DFT results

According to r2SCAN, a defect pair of Sb incorporated on the Si sublattice and interstitial F in zinc-blende Si0.5Ge0.5 (an ordered alloy) (remark: Sb_Si–F_i(+2) can rearrange into a lower defect; at or just beyond a band edge in HSE06) has a transition level (2+/0) above Ev of -0.27 eV.